We ran DFT (PBEsol) on a slab cut parallel to the (010) plane of CuGeHf2 (film thickness ~8 Å, plane indexed on the ordered lattice, Au replacing the outermost Cu atoms) and found that its work function is 4.20 eV.
We ran DFT (PBEsol) on Ni2SbSc(110) (Fm-3m) (film thickness 6.5 Å) and found that its surface energy is 1.28 J m-2.